Calculated properties

r2SCAN run on CaLa2Pd [Pnma], (110) surface, 9.0 Å film finished: surface energy σ = 1.0 J/m²
r2SCAN+D3(BJ) run on monoclinic ordered In0.5Ga0.5Se0.125Te0.875 [#6], Si-on-Ga substitution (Si(Ga)) (site 2 of 4), 1 in 8 (remark: doubtful) finished: substitutional energy = 1.8 eV
PBEsol run on triclinic Pb3Bi2S6 [#2], neutral S vacancy (V(S)) (site 7 of 7), 44-atom cell finished: computed ε(lowest unoccupied) − ε(highest occupied) = 0.143 eV
PBEsol run on tetragonal BaCu2O4 [#88], Cl-on-O substitution (Cl(O)), 1 in 16 finished: total spin moment per cell = 1 μB, max. atomic spin moment ms = 0.222 μB
r2SCAN run on tetragonal ordered Hf0.5Zr0.25Ti0.25N [#99], S-on-N substitution (S(N)) (next to 1 Hf, 1 Ti and 4 Zr), 1 in 16 finished: a = 3.208 Å, unit-cell edge length c = 9.032 Å, avg. dopant–NN distance (6 neighbors) = 2.420 Å, atomic volume change ΔΩ/Ω0 = 3.297 %
PBEsol run on tetragonal CoPt2Cu [#123] finished: second-order elastic constant C12 = 121.5 GPa, second-order elastic constant C13 = 190.7 GPa, second-order elastic constant C33 = 302.3 GPa, second-order elastic constant C44 = 126.1 GPa, max. atomic spin moment ms = 1.970 μB, Poisson's ratio (Hill) = 0.311
LDA run on orthorhombic Co2Si [#62] finished: electronic DOS in a window of about ±0.4 eV centered on the Fermi energy = 1.045 states/eV per atom, spin polarisation near the Fermi level = -4.92 %, max. atomic spin moment ms = 0.251 μB
HSE06 run on rhombohedral Y8PtSe3S4 [#166], neutral B in an interstitial position (B(i)), 32-atom cell finished: electronic DOS in a window of about ±0.4 eV centered on the Fermi energy = 0.356 states/eV per atom
GLLB-SC run on Pt2TeSCl4 [P1] finished: harmonic mean of the directional hole effective masses = 1.185 mₑ
HSE06 run on rhombohedral CoI3 [#148], atomically thin sheet, 2 layers finished: ionisation energy = 6.0 eV
HISS+SOC run on orthorhombic ordered Co2HfSi0.5Ge1.5 [#38] finished: computed energy band gap = 0.0 eV
r2SCAN run on Mo2CoNi [P4/mmm], neutral Co-on-Mo antisite, 32-atom cell, from the pure elements finished: defect formation enthalpy ΔHf = 0.3 eV
evGW0@r2SCAN run on AlAsSiS [P3m1], sheet, 1 layer finished: computed energy band gap = 3.3 eV
PBEsol run on monoclinic Ga8P4AsNSb2 [#8] finished: volume = 21 Å^3/atom
HSE12s run on orthorhombic LaAuAl [#44], (100)-oriented surface, 6.9 Å film (remark: doubtful: it includes the strain energy of another functional's geometry) finished: surface energy σ = 1.2 J/m²
TM run on hexagonal HfTiSn [#194] finished: electronic DOS in a window of about ±0.4 eV centered on the Fermi energy = 0.812 states/eV per atom
HISS run on Ru2PtGa3 [P4/mmm], neutral Pt vacancy, 24-atom cell finished: electronic DOS in a window of about ±0.4 eV centered on the Fermi energy = 0.232 states/eV per atom
r2SCAN run on DyOCl [P4/nmm] finished: volume = 17 Å^3/atom
HSE06 run on orthorhombic TiBi2 [#70], (010)-oriented surface, 10.1 Å film finished: electronic DOS in a window of about ±0.2 eV centered on the Fermi energy = 0.501 states/eV per atom
MS0 run on tetragonal ordered CaPbTe0.5S1.5 [#139] finished: average electron effective mass = 0.18 mₑ
rVV10 run on Ta7Se12 [C2/m], sheet, 2 layers finished: cleavage energy = 0.5 J/m²
PBEsol run on tetragonal Ti3CrRu4 [#123], (110)-oriented surface, 10.7 Å film (remark: doubtful) finished: electronic DOS in a window of about ±0.2 eV centered on the Fermi energy = 0.901 states/eV per atom, spin polarisation near the Fermi level = 5.63 %, max. atomic spin moment ms = 2.212 μB
PET-OMat-S (machine-learned potential) run on trigonal Ti6CN [#163], neutral N vacancy (V(N)), 48-atom cell, from the pure elements finished: defect formation enthalpy ΔHf = 4.3 eV
r2SCAN+rVV10 run on monoclinic Sc3Ag2Ga4 [#12], (001)-oriented surface, 7.3 Å film finished: vacuum work function = 4.3 eV
PBEsol run on hexagonal Ti3Nb3Ge2Si [#189] finished: electronic DOS in a window of about ±0.2 eV centered on the Fermi energy = 0.774 states/eV per atom, Hill shear modulus = 89.23 GPa, Hill-averaged Young's modulus = 228.9 GPa, second-order elastic constant C11 = 289.0 GPa, second-order elastic constant C12 = 118.0 GPa, second-order elastic constant C13 = 128.7 GPa
r2SCAN run on Nb2Pt3 [Immm], (001) surface, 7.1 Å film finished: electronic DOS in a window of about ±0.2 eV centered on the Fermi energy = 1.438 states/eV per atom
PBEsol run on TiIr2Cu [P4/mmm], neutral Ti vacancy, 32-atom cell finished: electronic DOS in a window of about ±0.4 eV centered on the Fermi energy = 0.825 states/eV per atom
r2SCAN+SOC run on chalcopyrite AgGaSe2, Hg-on-Ag substitution (Hg(Ag)), 1 in 10 (remark: doubtful: it includes the strain energy of another functional's geometry) finished: substitutional energy = 1.0 eV
r2SCAN+D3(BJ)-ATM run on orthorhombic InAl2P2Sb [#44], (100)-oriented surface, 12.3 Å film finished: electron affinity (EA) = 4.2 eV
HSE12s run on tetragonal Zr6PdIn [#139] finished: electronic DOS in a window of about ±0.2 eV centered on the Fermi energy = 0.736 states/eV per atom
r2SCAN run on Ca2HfTaN4 [P2/m], neutral Ca vacancy (site 2 of 2), 32-atom cell, from the pure elements finished: defect formation enthalpy ΔHf = 2.3 eV
PBEsol run on tetragonal TiNbGe [#129], Mg-on-Ti substitution (Mg(Ti)), 1 in 8 finished: electronic DOS in a window of about ±0.4 eV centered on the Fermi energy = 0.690 states/eV per atom